Computed values

r²SCAN run on RbKBi2O6 (R-3) finished: mean atomic volume = 17.7 Å³/atom
HSE06 run on calcium magnesium sulfide CaMgS₂ (No. 166) finished: theoretical band gap = 3.80 eV
r²SCAN run on intermetallic Mg₁₀Pd₉Au₂ (No. 147) finished: heat of formation = -0.68 eV atom⁻¹
r²SCAN run on radium yttrium tantalum oxide Ra₂YTaO₆ (No. 225) finished: theoretical direct band gap = 4.06 eV
PBEsol with the dimer method run on Zn knocked out of GaN at +1% strain finished: E_a (return) = 0.572 eV
The DFT code (rVV10) run on TON-SiGeO₄ (3 –CH₂– linkers) finished: RI = 1.569, ε(0) = 4.34, calculated density = 2.50 g/cc
r2SCAN+rVV10 run on LiAuO2 (C2/m) finished: theoretical band gap = 1.68 eV
GGA-PBE run on LaAg2Si2 (I4/mmm), (103) surface finished: WF = 3.84 eV
r2SCAN+rVV10 run on As₄Ba₄Ge (No. 218) finished: magnetic moment = 0.00 μ_B/atom
r2SCAN+rVV10 run on lithium barium yttrium telluride LiBaYTe₃ (No. 63) finished: mean atomic volume = 32.0 Å³/atom
r2SCAN+rVV10 run on TlBi(AsO4)2 (I-4m2) finished: mean atomic volume = 13.6 Å³/atom
r2SCAN+rVV10 run on LiIO3 (P63) finished: heat of formation = -1.05 eV atom⁻¹ [measured: formation enthalpy -503 kJ/mol (298 K)]
r²SCAN run on BaNiO2 (Cmcm) finished: heat of formation = -2.06 eV atom⁻¹
r²SCAN run on rubidium scandium indium oxide Rb₂ScInO₄ (No. 10) finished: magnetic moment = 0.00 μ_B/atom
r²SCAN run on barium copper sulfide BaCu₄S₃ (No. 123) finished: calculated density = 5.88 g/cc, E_compound − E_competing phases = 56 meV atom⁻¹, cohesive energy = 4.04 eV atom⁻¹
r²SCAN run on Nb2SnSb3 (Cm) finished: heat of formation = -0.24 eV atom⁻¹